Q: What does DFT (r2SCAN) give for C7N (R-3m)?
A: The calculated density is 2.28 g/cm^3, the energy above the convex hull of competing phases is 123 meV atom⁻¹, the cohesive energy (E_coh) is 7.14 eV per atom and the density of states at the Fermi level is 0.06 per eV per atom.

Q: What does DFT (PBE) give for L12 TiPt3?
A: The modulus of rigidity (G) is 111 GPa and the Young's modulus E is 288 GPa.

Task: estimate the DFT (r2SCAN) result for CsCuF6 (R-3).
Answer: theoretical minimum direct band gap 1.36 eV

Task: estimate the DFT (r2SCAN) result for Na2MnO2 (sodium manganese oxide) (Immm).
Answer: atomic volume 12.9 Å³/atom

Q: What does DFT (PBE) give for Na3MnAsCl2 (P4/nmm)?
A: The heat of formation is -1.22 eV per atom.

Task: estimate the DFT (r2SCAN) result for La2Ni2I (lanthanum nickel iodide) (C2/m).
Answer: calculated density 6.55 g/cm^3, energy above the convex hull of competing phases 77 meV atom⁻¹, cohesive energy (E_coh) 4.38 eV per atom and density of states at the Fermi level 0.68 per eV per atom

Q: What does DFT (r2SCAN) give for AgMo6Se8 (silver molybdenum selenide) (R-3)?
A: The calculated density is 6.94 g/cm^3, the energy above the convex hull of competing phases is 41 meV atom⁻¹, the cohesive energy (E_coh) is 4.35 eV per atom and the density of states at the Fermi level is 0.68 per eV per atom.

Q: What does DFT (r2SCAN) give for the Cr-Ir-Zn compound CrIr2Zn (P63/mmc) (spin polarisation off)?
A: The K0 is 263 GPa.

Task: estimate the DFT (r2SCAN) result for CoTeSe (P2/m).
Answer: maximum on-site magnetic moment 1.23 μ_B, saturation magnetic polarisation Js 0.19 T, spin polarization ratio at the Fermi energy (absolute value) 88 % and min(E_non-FM) − EFM 52 meV per magnetic atom

Task: estimate the DFT (r2SCAN) result for LiYAs2 (lithium yttrium arsenide) (P21/m) (spin polarisation off).
Answer: K0 68 GPa

Task: estimate the hybrid DFT (HSE06) result for LiH2(BH4) (Fdd2).
Answer: heat of formation -0.22 eV per atom

Q: What does hybrid DFT (HSE06) give for CsLiSO4 (P4/nbm)?
A: The theoretical energy band gap is 7.02 eV.